Simulation summary

At the optB86b-vdW on r2SCAN geometries level, Y migration by the vacancy mechanism in ZrSi2 [Cmcm] (on Zr's site, paired with a vacancy of Zr, axes c < a < b) (remark: not checked against measurements) shows a solute–vacancy binding enthalpy at 0 K (positive when the pair is bound) of -0.02 eV. At the r2SCAN with semicore states level, a Ga atom (bonded to 4 O at 1.80 to 1.88 Å) in indium gallium oxide (amorphous, 2 In per 1 Ga) (pristine, quenched model 3) (remark: such values missed their lab check; a learned potential made the glass) shows a nuclear quadrupole coupling constant C_Q of ⁷¹Ga of 24.5 MHz. According to r2SCAN+rVV10, the band of the rock of CH3 bonded to O (2 modes per cell) at the reacting site after the step O-H* + SiMe3(OMe) → O-SiMe2(OMe)* + CH4 on α-cristobalite SiO2(101) with 4.9 single silanols per nm² (1.6 nm² cell) (remark: not checked against measurements; the product may have lower forms) has a surface-normal component of the infrared intensity per cell of 4.7 km/mol. At the TASK on r2SCAN geometries level, BAs (F-43m) at a substitutional Ge doping level of 5.7×10²⁰ cm⁻³ (B-site dopant fraction x = 1.56%) (without spin-orbit coupling, periodic arrangement of neutral dopant atoms, undoped bulk r2SCAN cell dimensions) (remark: not checked against measurements) shows a Fermi level position above the CBM (pristine host, same electron density, compensating jellium) of 0.205 eV.